Computed values

According to RPBE, the (0001) surface of TmNb3MoS8 (P63/mmc) has a ΔE_O (RPBE) of 0.13 eV, an energy of adsorption of CO (GGA-RPBE) of -0.74 eV and an E_ads(O) − E_ads(CO) (RPBE) of 0.87 eV.
At the RPBE level, the (010) surface plane of FeB (Cmcm) (slab: large) shows a ΔE_O (RPBE) of -0.01 eV.
At the RPBE level, the (10-14) surface plane of Pd2CuAg (R-3m) shows a ΔE_O (RPBE) of 1.41 eV, an energy of adsorption of OH (GGA-RPBE) of 0.69 eV and an E_ads(O) − E_ads(OH) (RPBE) of 0.71 eV.
At the RPBE level, the (113) surface plane of Fe9GaGe2 (P4/mmm) shows a ΔE_O (RPBE) of -0.22 eV, a ΔE_C (RPBE) of 2.21 eV and a DFT-RPBE ΔΔE_ads(C − O) of 2.42 eV.
At the RPBE level, MgPt3In5Te (Fmm2) (remark: −0.47 eV on another face) shows a ΔE_O (RPBE) of -0.21 eV.
According to RPBE, the (100) surface plane of Li4Rh4Pd8Ge3Si3 (C2/m) has a ΔE_O (RPBE) of 0.39 eV, an energy of adsorption of CO (GGA-RPBE) of -0.97 eV and an E_ads(O) − E_ads(CO) (RPBE) of 1.36 eV.
According to RPBE, the (110) surface of LiRh3Cu4In8 (Pm-3m) has a ΔE_O (RPBE) of 0.09 eV, an energy of adsorption of CO (GGA-RPBE) of -1.22 eV and an E_ads(O) − E_ads(CO) (RPBE) of 1.31 eV.
According to RPBE, the (301) surface plane of Pd6CuSn2 (P42/mnm) has a ΔE_O (RPBE) of 1.34 eV, an energy of adsorption of CO (GGA-RPBE) of -1.17 eV and an E_ads(O) − E_ads(CO) (RPBE) of 2.52 eV.